Calculated properties

- ScAlCO (P-3m1, #164): r²SCAN+rVV10 magnetization M 0.00 μB/atom